{"compound": "GaAl4As2Sb3 (010)", "space_group": "Cm", "system": "4.2 Å film", "method": "hybrid DFT (HSE06)", "average nearest-neighbour interatomic distance [Å]": 2.487, "slab thickness between the outermost nuclei [Å]": 2.994, "shortest interatomic contact [Å]": 2.392}
{"compound": "Nb8Rh", "space_group": "I4/mmm", "system": "(110) surface, 6.8 Å film", "method": "DFT (r2SCAN)", "average nearest-neighbour interatomic distance [Å]": 2.768, "slab thickness between the outermost nuclei [Å]": 4.461, "shortest interatomic contact [Å]": 2.764}
{"compound": "intermetallic Ru4Ni (010)", "space_group": "Immm", "system": "5.5 Å film", "method": "DFT (r2SCAN)", "average nearest-neighbour interatomic distance [Å]": 2.532, "slab thickness between the outermost nuclei [Å]": 3.619, "shortest interatomic contact [Å]": 2.452}
{"compound": "intermetallic YNi2Cu (11-20)", "space_group": "R-3m", "system": "8.1 Å film", "method": "DFT (r2SCAN)", "average nearest-neighbour interatomic distance [Å]": 2.437, "slab thickness between the outermost nuclei [Å]": 6.094, "shortest interatomic contact [Å]": 2.347}
{"compound": "Ga2Si2O7 (010)", "space_group": "P21/c", "system": "9.4 Å film", "method": "hybrid DFT (HSE06)", "average nearest-neighbour interatomic distance [Å]": 1.672, "slab thickness between the outermost nuclei [Å]": 8.588, "shortest interatomic contact [Å]": 1.576}
{"compound": "SrRh2SiGe (110)", "space_group": "P4/nmm", "system": "8.5 Å film", "method": "DFT (r2SCAN)", "average nearest-neighbour interatomic distance [Å]": 2.558, "slab thickness between the outermost nuclei [Å]": 6.632, "shortest interatomic contact [Å]": 2.326}
{"compound": "magnesium iridium phosphide (MgIrP)", "space_group": "Pnma", "system": "(100) slab, 12.7 Å film", "method": "DFT (r2SCAN)", "average nearest-neighbour interatomic distance [Å]": 2.426, "slab thickness between the outermost nuclei [Å]": 13.40, "shortest interatomic contact [Å]": 2.221}
{"compound": "cobalt nickel silicide (CoNiSi)", "space_group": "Pnma", "system": "(110) slab, 7.3 Å film", "method": "DFT (r2SCAN)", "average nearest-neighbour interatomic distance [Å]": 2.281, "slab thickness between the outermost nuclei [Å]": 6.809, "shortest interatomic contact [Å]": 2.240}
{"compound": "Pb2Sn2SeTe3 (10-10)", "space_group": "R-3m", "system": "6.4 Å film", "method": "DFT (PBEsol)", "average nearest-neighbour interatomic distance [Å]": 2.916, "slab thickness between the outermost nuclei [Å]": 6.592, "shortest interatomic contact [Å]": 2.680}
{"compound": "intermetallic Cu6Al (11-20)", "space_group": "R-3m", "system": "6.5 Å film", "method": "DFT (r2SCAN)", "average nearest-neighbour interatomic distance [Å]": 2.447, "slab thickness between the outermost nuclei [Å]": 5.704, "shortest interatomic contact [Å]": 2.407}
{"compound": "Ti2PtCuAl2", "space_group": "P-6m2", "system": "(11-20) surface, 4.3 Å film", "method": "DFT (r2SCAN)", "average nearest-neighbour interatomic distance [Å]": 2.666, "slab thickness between the outermost nuclei [Å]": 2.765, "shortest interatomic contact [Å]": 2.637}
{"compound": "scandium germanide (ScGe)", "space_group": "Pnma", "system": "(001) slab, 10.8 Å film", "method": "DFT (r2SCAN)", "average nearest-neighbour interatomic distance [Å]": 2.655, "slab thickness between the outermost nuclei [Å]": 9.790, "shortest interatomic contact [Å]": 2.555}
{"compound": "Ti2WAl", "space_group": "Fm-3m", "system": "(110) surface, 11.1 Å film", "method": "DFT (r2SCAN)", "average nearest-neighbour interatomic distance [Å]": 2.685, "slab thickness between the outermost nuclei [Å]": 8.940, "shortest interatomic contact [Å]": 2.591}
{"compound": "Si3CGe2 (11-20)", "space_group": "P3m1", "system": "3.6 Å film", "method": "DFT (r2SCAN)", "average nearest-neighbour interatomic distance [Å]": 2.066, "slab thickness between the outermost nuclei [Å]": 2.768, "shortest interatomic contact [Å]": 1.798}
{"compound": "AgInSeTe (11-20)", "space_group": "R3m", "system": "6.7 Å film", "method": "DFT (r2SCAN)", "average nearest-neighbour interatomic distance [Å]": 2.658, "slab thickness between the outermost nuclei [Å]": 5.458, "shortest interatomic contact [Å]": 2.570}
{"compound": "CaGaI3", "space_group": "C2/m", "system": "(110) surface, 6.5 Å film", "method": "DFT (r2SCAN)", "average nearest-neighbour interatomic distance [Å]": 2.990, "slab thickness between the outermost nuclei [Å]": 6.287, "shortest interatomic contact [Å]": 2.872}